Simulation summary

Formula, Case, Theory, Remark, Result
reaction MoH2(EtCp)2* → MoH(EtCp)2* + H* on Mo(110) precovered with 9.1 CO per nm², lateral cell area: 1.75 nm², harmonic transition-state theory on r2SCAN+rVV10//rev-vdW-DF2, "the same calculation in rev-vdW-DF2 missed its lab check on clean surfaces' barriers; an adsorbate's ring lies on the surface, and has nearly left its metal; an adsorbed state may be short-lived; may be too fast, as any rise to the separated fragments isn't counted", log10 of the forward rate coefficient in s⁻¹ at 200 °C 9.6; log10 of the forward rate coefficient in s⁻¹ at 300 °C 10.2; log10 of the forward rate coefficient in s⁻¹ at 400 °C 10.7
the reaction Al(CH3)3* + PtF6* → Al(CH3)3F* + PtF5* on Pt(111), -, RPBE//rev-vdW-DF2, "a bond is so stretched that an adsorbate may be little more than its pieces; only an estimate, as no saddle converged; the top lies below the separated reactants or products", "E_TS − E_IS, with the reactants adsorbed separately as the initial state -0.03 eV"
rhombohedral perovskite AlLaO3, "Sb substituting for Al, ground-state structure at each charge state q", hybrid DFT (HSE06), "rough, as the host's stress is far from linear; not checked against measurements", linear pressure coefficient of ε(+2/0) − E_VBM 36 meV/GPa; pressure coefficient of the energy separation from the (+2/0) level up to the CBM -45 meV/GPa
HCHO* → CH2* + O* on Ru(0001) at a MeCp precoverage of 1.9 nm⁻², lateral cell area: 1.59 nm², optB88-vdW//rev-vdW-DF2, the same calculation in rev-vdW-DF2 missed its lab check on clean surfaces' barriers, activation energy from the adsorbed reactant 0.72 eV; reverse reaction barrier with respect to separately adsorbed products 1.72 eV